First-principles data

ordered Hf0.5Zr0.5O (space group P31m, #157) | r²SCAN | net moment 0.00 μB/atom
ScCuSn (space group F-43m, #216) | B3LYP | net moment 0.00 μB/atom
Pb2SnO6 (space group P-31m, #162) | r2SCAN+rVV10 | net moment 0.00 μB/atom
LaIrIn (space group P-62m, #189) | r²SCAN | net moment 0.00 μB/atom
CaRuZnH6 (space group F-43m, #216) | GGA-PBEsol | net moment 0.00 μB/atom
NaSrMgAg (space group P4/nmm, #129) | r²SCAN | net moment 0.00 μB/atom
ScHfF7 (space group P42mc, #105) | r²SCAN | net moment 0.00 μB/atom
HfN (space group P63/mmc, #194) | GGA-PBEsol | net moment 0.00 μB/atom
BaCu2Te2 (space group I4/mmm, #139) | r2SCAN+rVV10 | net moment 0.00 μB/atom
Ba3BiBO3 (space group P63/mmc, #194) | r2SCAN+rVV10 | net moment 0.00 μB/atom
KNb2Se4 (space group Pmm2, #25) | r²SCAN | net moment 0.09 μB/atom
MgNi2Ge (space group Fm-3m, #225) | r²SCAN | net moment 0.00 μB/atom
chalcopyrite CuAlSe2 (space group I-42d, #122) | r2SCAN+rVV10 | net moment 0.00 μB/atom
NaPdGe (space group P4/nmm) | r2SCAN+rVV10 | net moment 0.00 μB/atom
Mg4Rh3PtGa (space group Amm2, #38) | r²SCAN | net moment 0.00 μB/atom
ThN2H2 (space group Pa-3) | r2SCAN+rVV10 | net moment 0.00 μB/atom
ThFe2Si2 (space group I4/mmm, #139) | r²SCAN | net moment 0.00 μB/atom
DyMgCoNi3 (space group R3m) | r²SCAN (remark: 4f moments left out) | net moment 0.38 μB/atom
CdSb2O6 (space group P-31m) | r²SCAN | net moment 0.00 μB/atom
CaBiO2Cl (space group R-3m, #166) | r2SCAN+rVV10 | net moment 0.00 μB/atom
Mg2Zr3 (space group P-3m1, #164) | BEEF-vdW | net moment 0.00 μB/atom
ThOs (space group Cmcm, #63) | r2SCAN+rVV10 | net moment 0.00 μB/atom
beta-AgI | r2SCAN+rVV10 | net moment 0.00 μB/atom
Ca5S3Cl4 (space group C2/m, #12) | r²SCAN | net moment 0.00 μB/atom